First-principles data

According to DFT (LDA), tetragonal AsCu$_{2}$GaSe$_{4}$ in I$\bar{4}$2m, tetragonal has a frequency of the lowest Γ-point optical mode (negative values denote imaginary frequencies) of 44.66 1/cm.

At the DFT-r2SCAN level, cubic CoFeRhSi in F$\bar{4}$3m, cubic (ε = +2% along [001], all other strain components zero) shows a magnetization M of 1.41 μB per atom.

According to r2SCAN+rVV10+SOC, orthorhombic Pb$_{4}$SSe$_{4}$Sr in Immm, orthorhombic has a cell volume per atom of 28.6 Å³ per atom.

At the DFT (LDA) level, wurtzite SZn (+2% (10$\bar{1}$0) biaxial strain, out-of-plane dimension fixed) shows a theoretical lowest direct bandgap of 1.712 eV. In experiments on unstrained SZn (2H, P63mc), the band gap is 3.91 eV (2 K, gap at Gamma).

At the PET-OMat-S (machine-learned potential) level, strontium hafnium nickel arsenide (SrHfNiAs₂) in I4̄m2, tetragonal (fixed SrTiNiAs₂ cell) (remark: without LO-TO splitting) shows a highest Γ-point phonon frequency of 255 1/cm.

According to DFT-r2SCAN, trigonal HfIr$_{9}$Ti$_{2}$ in P$\bar{3}$m1, trigonal has an E$_{form}$ of -0.82 eV/atom.

At the DFT-PBEsol level, cubic Be$_{5}$Co in F$\bar{4}$3m, cubic shows an electrical resistivity at 300 K of 15.7 μΩ cm.

According to r2SCAN+D3(BJ), CaY2O4 in Cmcm (remark: without LO-TO splitting) has a highest Γ-point phonon frequency of 611 1/cm.

According to DFT-PBEsol, cubic MgRh$_{2}$Ta in Fm$\bar{3}$m, cubic has a near-Fermi-level density of states (DOS, window half-width ≈ 0.2 eV) of 0.756 states/eV per atom and an avg. Fermi velocity v$_{F}$ of 3.164 10⁵ m/s.

According to DFT (LDA), orthorhombic CdSeSnTe in Pmn2$_{1}$, orthorhombic (same cell size and shape as SnGeSeTe) (remark: without LO-TO splitting) has a highest Γ-point phonon frequency of 205 1/cm.

According to PET-OMAD-S (machine-learned potential), monoclinic C$_{3}$N$_{2}$Nb$_{6}$ in C2/m, monoclinic has an arithmetic mean of the Voigt and Reuss shear moduli of 130.0 GPa, a polycrystalline Young's modulus (Hill) of 332.2 GPa, a polycrystalline Poisson's ratio ν (Hill average) of 0.278, a longitudinal sound velocity v$_{l}$ (polycrystalline) of 7.255 km/s, an aggregate shear-wave velocity V$_{S}$ of 4.027 km/s and a Debye characteristic temperature from elastic data of 588.2 K.

At the DFT-r2SCAN level, CsKSb2SSe3 in P1 (-1.5% biaxial strain in the (001) plane) shows a theoretical lowest direct bandgap of 1.906 eV.

According to DFT-PBEsol, CaPdAl6 in P4/mmm has a bulk modulus of 80 GPa.

At the SevenNet-l3i5 (machine-learned potential) level, cubic MoPtZr$_{2}$ in Fm$\bar{3}$m, cubic shows an arithmetic mean of the Voigt and Reuss shear moduli of 33.75 GPa, a polycrystalline Young's modulus (Hill) of 95.46 GPa, an elastic stiffness coefficient c$_{11}$ of 226.8 GPa, an elastic stiffness coefficient c$_{12}$ of 165.1 GPa, an elastic stiffness coefficient c$_{44}$ of 35.84 GPa and a polycrystalline Poisson's ratio ν (Hill average) of 0.414.

At the DFT-PBEsol level, trigonal CaLa$_{2}$Te$_{3}$ in P$\bar{3}$m1, trigonal shows an elastic stiffness coefficient c$_{33}$ of 70.50 GPa, an elastic stiffness coefficient c$_{44}$ of 43.94 GPa, a polycrystalline Poisson's ratio ν (Hill average) of 0.294, a longitudinal sound velocity v$_{l}$ (polycrystalline) of 3.758 km/s, an aggregate shear-wave velocity V$_{S}$ of 2.030 km/s and a Debye characteristic temperature from elastic data of 212.2 K.

At the GW (G0W0 from r2SCAN) level, AgHg2AlTe4 in I-42m shows a theoretical bandgap of 0.92 eV.